Simulation summary

Task: estimate the HSE06-D3(BJ)//r2SCAN+rVV10 result for the etch step (*Ge)GeH2(OH) → *GeH + GeH(OH)(g) (GeH(OH) leaving) on Ge(111):H (1 H per top Ge) (in-plane cell area of 1.25 nm²) (remark: r2SCAN+rVV10 missed its lab check on barriers).
Answer: activation barrier 1.75 eV and overall barrier (largest rise from any state to a later one, desorption included) 1.75 eV

Task: estimate the RPBE//r2SCAN+rVV10 result for the reaction O-BCl2* + H2 → O-BHCl* + HCl (co-reactant's ligand exchange; following O-H* + BCl3 → O-BCl2* + HCl; the grafted B is bonded to one O of the surface) on α-cristobalite SiO2(101) at a hydroxyl coverage of 4.9 nm⁻² (one OH per silanol Si) (simulation cell of area 1.63 nm²) (remark: r2SCAN+rVV10 missed its lab check on barriers).
Answer: activation barrier (from the adsorbed state) 1.48 eV, transition-state energy (relative to the separated reactants) 1.53 eV, reverse barrier (from the adsorbed products) 1.21 eV and overall barrier (largest rise from any state to a later one, desorption included) 1.53 eV

Q: What does HSE06-D3(BJ)//r2SCAN+rVV10 give for the etch step (*N)3SiF + HF(g) + HF(g) → (*N)2SiF2 + *NH + HF(g) (HF breaking the Si-N back bond, with a second HF as the proton's relay) on a-Si3N4 with 4.3 NH2/nm² and 4.3 NH/nm² (reacting Si: initial d(Si-F) = 1.61 Å, d(Si-N) = 1.74, 1.74, 1.75 Å, 1.74 Å bond broken, 1.16 nm² supercell) (remark: r2SCAN+rVV10 missed its lab check on barriers; a barrierless path may exist; a higher saddle may lie on the way; a lower path may exist; a proton is already shared or passed in the adsorbed state; its edge-sharing tetrahedra may be unusually reactive; one patch of a glass that a learned potential made; one site of one small amorphous model; the surface is metastable, as it has a lower form)?
A: The activation barrier (from the adsorbed state) is 2.31 eV.